Computed values

PBEsol run on Ba2BiNbO6 in R-3, +2% biaxial strain in the (0001) plane (remark: doubtful: two programs disagree under PBEsol) finished: lowest optical phonon at the zone centre (negative if imaginary) = -38.63 cm⁻¹
PET-MAD-S 1.6 (machine-learned potential) run on rhombohedral RhRbCs2F6 in R-3, rhombohedral, under +1.5% shear between [11-20] and [0001] (remark: doubtful) finished: energy relative to the unstrained cell = 0.342 meV/atom, shear stress = 0.385 GPa
PBEsol run on Rb3K3Te2SSe3 in R3 finished: formation energy = -0.88 eV/atom
r²SCAN run on monoclinic SnZnNa2Se2S2 in C2, monoclinic finished: mean electronic relative permittivity = 4.610, long-wavelength refractive index (mean over directions) = 2.147
HSE06+D3 run on triclinic Ca3At4I2 in P-1, triclinic finished: volume = 44.0 Å³/atom
PBEsol run on LaPdIn3 in I4mm finished: formation energy = -0.58 eV/atom
vdW-DF3-opt2 run on cubic NbTi3C in Pm-3m, cubic finished: volume = 14.8 Å³/atom
PBEsol run on rhombohedral ThSrI6 in R-3, rhombohedral finished: bulk modulus = 11 GPa
r²SCAN run on trigonal GeSi5C2 in P3m1, trigonal finished: formation energy = 0.36 eV/atom
r²SCAN run on hexagonal Na2Cs4AsP in P-6m2, hexagonal finished: density = 3.556 g/cm³, mean distance to the nearest neighbour = 3.385 Å, lattice constant a = 5.360 Å, lattice constant c = 12.83 Å, mean distance from the Cs site to its 11 nearest neighbours = 3.844 Å
HISS+SOC run on GaAl3As2Sb2 in P3m1 finished: calculated band gap = 0.52 eV
PBEsol run on tetragonal Al3P2N in I-4m2, tetragonal finished: bulk modulus = 109 GPa
LDA run on ZrNi2Zn3 in P6/mmm finished: formation energy = -0.38 eV/atom
SevenNet-0 (machine-learned potential) run on L21 AlFeCo2, -1.5% [111] uniaxial strain finished: lowest optical phonon at the zone centre (negative if imaginary) = 177.4 cm⁻¹
B1WC run on monoclinic MgSrAsO4F in C2/c, monoclinic finished: calculated smallest direct gap = 5.863 eV
HSE06 run on NbVAu2 in P4/mmm, -1.5% biaxial strain in the (110) plane finished: lowest optical phonon at the zone centre (negative if imaginary) = 78.59 cm⁻¹